Q: What does DFT (r2SCAN) give for a (11-20) slab of BaPtTeO6 [P312, trigonal] (5.3 Å thick film) (remark: doubtful: the cells may differ in a second way, such as a distortion that only some of them made, so their differences needn't come from the stated change)?
A: The CBM depth below vacuum is 6.0 eV.

Task: estimate the DFT (PBEsol) result for MgHfNi2Bi2 [I-42d, tetragonal].
Answer: average volume per atom 20 Å³/atom

Task: estimate the HSE03 result for a (001) film of CoNi2 (about 10 Å thick, with Ru for the outermost Ni).
Answer: calculated band gap E_g 0.0 eV

Task: estimate the DFT (r2SCAN) result for Hf3Ti5Co4Au4 [Cm, monoclinic].
Answer: mass density 11.55 g/cc, ⟨d_NN⟩ 2.512 Å, cell length a 10.85 Å, cell length b 8.456 Å, c-axis lattice parameter 6.326 Å and lattice parameter β (conventional cell) 117.1 deg

Q: What does v2-sregTM give for the (11-20) surface of TiV3C2P2 [P3m1] (7.6 Å film)?
A: The N(E) within ~0.2 eV of E_F is 0.658 states/eV per atom.

Task: estimate the HISS result for Rh2NiAl3 [P4/mmm, tetragonal].
Answer: calculated band gap E_g 0.0 eV

Task: estimate the HISS result for V5Mo3 [P4/mmm, tetragonal].
Answer: N(E) within ~0.2 eV of E_F 0.883 states/eV per atom

Q: What does SOGGA give for a (010) slab of HfTaNiSi2 [C2/m, monoclinic] (7.6 Å thick film)?
A: The work function Φ is 4.4 eV.

Task: estimate the DFT (r2SCAN) result for Nb substituting for V in VPd4Cu3 [Pmma] (1 in 4) (remark: doubtful: the cells may be in different spin or electronic states, so their differences needn't come from the stated change).
Answer: N(E) within ~0.4 eV of E_F 0.536 states/eV per atom and net magnetic moment of the simulation cell (spin only) 6.61 Bohr magnetons

Task: estimate the r2SCAN+D3(BJ) result for a (010) slab of orthorhombic Cu2GeSe3 (17.5 Å thick film).
Answer: N(E) within ~0.2 eV of E_F 0.110 states/eV per atom

Q: What does hybrid DFT (HSE06) give for the (110) surface of CaLaZn [I4mm] (7.6 Å film)?
A: The N(E) within ~0.2 eV of E_F is 0.645 states/eV per atom.

Task: estimate the r2SCAN+SOC result for a Pt-on-Ir substitution in MgMoIr2 [P4/mmm, tetragonal] (1 of 16 replaced) (remark: doubtful: it includes the strain energy of another functional's geometry).
Answer: ΔE_sub -0.5 eV